Calculated properties

At the DFT-PBEsol level, a Ni dopant on an Al site in β-cobalt aluminide (1 out of 16) shows a lattice constant a of 2.817 Å, a mean distance from the doped site to its 8 nearest neighbours of 2.436 Å and a change in volume per atom of -0.538 %. According to DFT-r2SCAN, Pb4 S1 Se4 Sn1 (No. 87) has a lattice constant a of 9.656 Å, a lattice constant c of 6.118 Å, a density of 7.542 g/cm³, a mean distance to the nearest neighbour of 2.994 Å and a shortest distance between two atoms of 2.984 Å. According to DFT-r2SCAN, Au1 Hf1 N1 (No. 166) has a lattice constant a of 3.542 Å, a lattice constant c of 27.04 Å, a density of 13.21 g/cm³, a mean distance to the nearest neighbour of 2.356 Å and a shortest distance between two atoms of 2.091 Å. According to DFT-r2SCAN, Co1 Cu2 O5 Si1 (No. 12) has a lattice constant a of 9.452 Å, a lattice constant b of 6.216 Å and a lattice constant c of 7.912 Å. At the DFT-PBEsol level, RbCo3O6 (C2/m) shows a lattice constant a of 4.838 Å, a lattice constant b of 8.378 Å, a lattice constant c of 6.760 Å, a density of 4.468 g/cm³, a mean distance to the nearest neighbour of 1.964 Å and a β of the conventional cell of 103.7 °. At the DFT-r2SCAN level, a Li dopant on a Pd site (site 3 of 7) in Cu3 Pd13 (No. 38) (1 out of 26) shows a lattice constant a of 7.672 Å, a lattice constant b of 7.690 Å, a lattice constant c of 7.728 Å, a mean distance from the doped site to its 12 nearest neighbours of 2.685 Å and a change in volume per atom of -0.725 %. At the DFT-r2SCAN level, a Zr dopant on a Ti site (site 1 of 3) in Hf1 N5 Ti5 (No. 12) (x_Zr = 6.67%) shows a lattice constant a of 9.681 Å, a lattice constant b of 4.300 Å, a lattice constant c of 6.095 Å, a mean distance from the doped site to its 4 nearest neighbours of 2.222 Å and a change in volume per atom of 1.505 %. At the DFT-r2SCAN level, Cd2 Hg1 Se1 Te2 (No. 119) shows a lattice constant a of 4.554 Å, a lattice constant c of 19.17 Å, a density of 6.344 g/cm³, a mean distance to the nearest neighbour of 2.760 Å and a mean distance from Se to its 4 nearest neighbours of 2.695 Å. At the DFT-r2SCAN level, Mo3 Pd1 Rh5 Zr9 (No. 162) (mid pair) shows a lattice constant a of 8.087 Å, a lattice constant c of 11.38 Å and a shortest distance between the two Pd atoms of 5.692 Å. According to r2SCAN+D3(BJ), Ge substituting for Sb (site 3 of 3) in Sb2Se (P-3m1) (1 in 24) has a lattice constant a of 4.149 Å, a lattice constant c of 17.21 Å, a mean distance from the doped site to its 3 nearest neighbours of 2.719 Å and a change in volume per atom of -1.212 %. According to DFT-r2SCAN, S substituting for Br (next to 2 Bi) in Cs3Bi2Br9 (P-3m1) (1 in 18) has a lattice constant a of 7.994 Å, a lattice constant c of 9.826 Å, a mean distance from the doped site to its 2 nearest neighbours of 2.632 Å and a change in volume per atom of -2.171 %. According to DFT-r2SCAN, Y2Pd3Ga4Al (P-4m2) has a lattice constant a of 4.119 Å and a lattice constant c of 10.84 Å.